Within r2SCAN, 3C-SiC (F-43m) with N on 1.56% of the Si sites (7.6×10²⁰ cm⁻³) (periodic array of neutral dopants, at the undoped r2SCAN lattice, site symmetry 3m, no spin-orbit coupling) (remark: not checked against measurements) is found to have a calculated average majority-spin in-gap impurity band energy relative to the VBM of 1.00 eV, a calculated lower edge of the spin-up (majority) impurity band in the bandgap relative to EV of 0.81 eV, a calculated E_top − E_VBM of the majority-spin in-gap impurity band of 1.08 eV, an in-gap impurity band filling (majority spin) of 100 %, a N contribution to the majority-spin impurity band in the band gap of 36 % and a degree of localisation of the majority-spin in-gap impurity band on the atoms neighbouring N of 31 %.
SiF adsorbed on Si-terminated NbSi2(10-12) was studied in r²SCAN+rVV10//rev-vdW-DF2 (remark: the same calculation in rev-vdW-DF2 missed its lab check), where its formation energy (gas-phase references: HF, SiH4, H2) equals -1.92 eV.
Within harmonic transition-state theory on RPBE//rev-vdW-DF2, the reaction Ru(cymene)(chd)* → Ru(cyclo[C(C(CH3)2)CHCHC(CH3)CHCH])(chd)* + H* on Ru(0001) precovered with 5.0 H per nm² (1.59 nm² cell, chd: 1,3-cyclohexadiene, cymene: p-cymene) (remark: the search may have missed a lower arrangement of the layer; any barrier to entering the layer is left out; may be too fast, as any rise to the separated fragments isn't counted) is found to have a decadic logarithm of the reactive sticking coefficient at 300 °C in the absence of blocking by the layer of -19.1.
Within HSE06, Cr-for-W substitution in a freestanding 2H-phase WSe2 monolayer (remark: such values missed their lab check) is found to have a (+/0) defect level above the top of the valence band of -0.18 eV, a (+/0) defect level below the bottom of the conduction band of 2.25 eV, a (+1/0) charge transition level relative to the vacuum level of -5.65 eV, a (0/-) defect level above the top of the valence band of 1.50 eV, a (0/-) defect level below the bottom of the conduction band of 0.57 eV and a (0/-1) charge transition level relative to the vacuum level of -3.97 eV.